SevenNet-0 (machine-learned potential) predicts that the (010) surface plane of HfNbTi₂C₄ [Cm] (6.3-Å-thick slab) has a surface energy per unit area of 3.19 J/m². GGA-PBEsol gives Ir₃RhCo₄Al₈ [P4/mmm] a mean atomic volume of 12.4 A^3/atom. HSE gives Fe₂PtPdNi₂ [P4/mmm] a density of states N(E) averaged over approximately EF ± 0.2 eV of 0.353 states/eV per atom and a spin polarization near EF of -40.19 %. GGA-PBEsol predicts that the (010) surface plane of ScPd₆Ga₂ [C2/m] (9.0-Å-thick slab) (remark: doubtful: the cells may differ in a second way, such as a distortion that only some of them made, so their differences needn't come from the stated change) has a surface energy per unit area of 1.28 J/m². HSE gives Au-site Cd (10-fold site) in Au₂Cu₂Sn [I4mm] (1 out of 10) a density of states N(E) averaged over approximately EF ± 0.4 eV of 0.244 states/eV per atom. DFT-LDA predicts that the (100) surface of TeSe5 [C2] (15.8 Å film) has an electron affinity χ of 5.32 eV. r²SCAN gives a neutral Co vacancy in RuCoNiAl [I-4m2] (32-atom cell, from the pure elements) a formation energy of 1.14 eV. HSE gives the (101̄1) surface plane of RuRh₄ [R3̄m] (4.6-Å-thick slab) a calculated Eg of 0.00 eV. HSE predicts that Si substituting for Li in LiLa2FeO6 [R-3] (1 in 4) (remark: not the ground state) has a calculated width of the largest electronic gap close to EF of 2.640 eV, a calculated occupied-unoccupied gap of 2.640 eV, a net magnetic moment of the simulation cell (spin only) of 15 μ_B and a largest local magnetic moment (spin contribution) of 3.357 μ_B. r²SCAN predicts that the (100) surface plane of Ir₃Zn [Imm2] (6.8-Å-thick slab) has a density of states N(E) averaged over approximately EF ± 0.2 eV of 1.058 states/eV per atom. r2SCAN+SOC gives the (11-20) surface of TaCu2 [P6/mmm] (10.5 Å film) an E_vac − EF of 5.04 eV. r²SCAN gives Ga-site Hg (site 1 of 2) in monoclinic Ga₂S₃ (1 out of 16) an a of 11.33 Å, a b of 6.452 Å, a lattice constant c of 7.061 Å, an average of the 4 shortest interatomic distances from the doping site of 2.531 Å and a ΔV/V (per-atom volumes) of 0.958 %. GGA-PBEsol predicts that Au4MgIn7 [Immm] (close pair) has a density of states N(E) averaged over approximately EF ± 0.4 eV of 0.327 states/eV per atom and a pair binding energy (negative = bound) of 0.046 eV. PET-OMat-S (machine-learned potential) gives HfMn₂P₂ [I4/mmm] a bulk modulus B0 of 194 GPa. HSE predicts that the (001) surface plane of LiCaSb [Pnma] (12.3-Å-thick slab) has a calculated lowest direct bandgap of 1.289 eV. r2SCAN+SOC gives Al-site Ga (site 6 of 9) in Pt₄Cu₂Al₉ [P3m1] (1 out of 27) (remark: doubtful: it includes the strain energy of another functional's geometry) a ΔE_sub of 0.48 eV. HSE gives a neutral Zn vacancy defect (6-fold site) in SrZn₂In [R3m] (32 atoms/cell) a density of states N(E) averaged over approximately EF ± 0.4 eV of 0.416 states/eV per atom. PET-OMat-S (machine-learned potential) gives ZrTi₃Mn₂ [P4/mmm] a C44 of 27.07 GPa, a Poisson's ratio from the Hill-averaged bulk and shear moduli of 0.357, an isotropic aggregate VP of 5.319 km/s, an isotropic aggregate VS of 2.508 km/s and a Debye temperature (elastic) of 336.8 K. HSE predicts that N-site P in Zr₂InN [P2₁/m] (1 out of 8) has a density of states N(E) averaged over approximately EF ± 0.4 eV of 0.425 states/eV per atom. PBEsol+D3(BJ) gives the (010) surface of RbK2I3 [Immm] (10.7 Å film) (remark: doubtful: it includes the strain energy of another functional's geometry) a surface energy per unit area of 0.23 J/m². r²SCAN gives the (101̄0) surface plane of Cs₂LiCrBr₆ [P3̄m1] (19.3-Å-thick slab) an IP of 5.83 eV. HISS predicts that a neutral Ag vacancy defect (site 1 of 2) in Ba₄Ag₂O [P2₁/m] (28 atoms/cell) has a density of states N(E) averaged over approximately EF ± 0.4 eV of 0.584 states/eV per atom. AM05 gives the (110) surface of RuNiCuAl2 [I4mm] (4.2 Å film) an E_vac − EF of 4.68 eV. BEEF-vdW predicts that Ag₂ZnAsSe₂S₂ [C2] has a density of states N(E) averaged over approximately EF ± 0.4 eV of 0.308 states/eV per atom.